Compound; Space group; System; Theory; Result
CoAu3Sn4; P-3m1, No. 164; -; GGA-PBEsol; density of electronic states g(E) within roughly 0.2 eV on either side of the Fermi level 0.439 states/eV per atom
C8H18As2O4; C2/m, No. 12; under an applied pressure of 2 GPa; HSE06+D3; calculated bandgap energy 5.40 eV
SrRhAs; P213, No. 198; -; r²SCAN; density of electronic states g(E) within roughly 0.4 eV on either side of the Fermi level 0.308 states/eV per atom
SnGe3Te4; Pmmm, No. 47; -; r²SCAN; V/N 28.0 Å³ per atom
NbCu7; Fm-3m; -; MACE-MPA-0 (machine-learned potential); V/N 13.1 Å³ per atom
beryllium selenide; P-3m1, No. 164; -; rev-vdW-DF2; hole effective mass (harmonic mean over directions) 0.471 m_e
C14H18Br2At2N2; P-1, No. 2; -0.75% strain applied along the [100] axis; GAM; calculated bandgap energy 2.34 eV
Zr2WRu3Si3; Amm2; +3% biaxial strain in the (001) plane; r²SCAN; "maximum first-shell bond length around silicon 2.815 angstrom; strain along the (001) plane normal -2.782 %"
Cs2CuIrCl6; Fm-3m, No. 225; -; GGA-PBEsol; V/N 23.4 Å³ per atom
Sc2Pt6B; Fm-3m, No. 225; -; SCAN; calculated bandgap energy 0.00 eV
BaYSe2Cl; P4/mmm, No. 123; -; PET-MAD-S 1.6+D3(BJ) (machine-learned potential); V/N 31.1 Å³ per atom
La2ZnSi; P4/mmm, No. 123; -; HSE; calculated bandgap energy 0.00 eV